DFT results

revTPSS gives tetragonal Hf2 Rh1 [I4/mcm] a density of states within about 0.2 eV of the Fermi energy of 1.196 states/eV per atom.
PBE+D3(BJ) predicts that monoclinic Hf1 S4 Sn1 [C2/m] (remark: doubtful) has a density of states within about 0.2 eV of the Fermi energy of 0.070 states/eV per atom.
PBE+D3(BJ) gives hexagonal Mo1 Se4 Ta1 [P-6m2] (+2.4% uniaxial strain along [1-100]) a density of states within about 0.2 eV of the Fermi energy of 0.435 states/eV per atom, a strain energy of 5.480 meV per atom and a uniaxial stress σ (positive in tension) of 3.584 GPa.
PBE predicts that orthorhombic Ni1 Si2 Ti1 [Pmn2_1] has a density of states within about 0.2 eV of the Fermi energy of 0.364 states/eV per atom.
AM05 predicts that orthorhombic Cu1 Ti1 [Cmcm] (on the lattice of CuZr) has a density of states within about 0.2 eV of the Fermi energy of 1.606 states/eV per atom.
LDA gives orthorhombic Co1 Ge1 Ni1 Si1 [Pmn2_1] (on the lattice of PdNiGeSi) a density of states within about 0.2 eV of the Fermi energy of 0.428 states/eV per atom.
r2SCAN gives fcc Cu a density of states within about 0.2 eV of the Fermi energy of 0.282 states/eV per atom and an avg. Fermi velocity v_F of 11.55 10⁵ m/s.
PBE gives PbZrSe3 [P63/mmc] (on the lattice of BaZrSe3) (remark: doubtful) a density of states within about 0.2 eV of the Fermi energy of 0.159 states/eV per atom.